DFT results

bare Cu(100), ordered monolayer of the phosphonic acid C11H25O3P (R-PO(OH)2 → RPO3H* + ½ H2, R = undecyl), 5.26 molecules per nm², 2 per cell; optB88-vdW on rev-vdW-DF2 geometries (remark: this kind of calculation missed its lab check; such changes were mostly too negative; noisy by about 0.05 eV; a proton has passed between the heads, so the equation gives their average form); work-function modification Δϕ due to the coating: -0.76 eV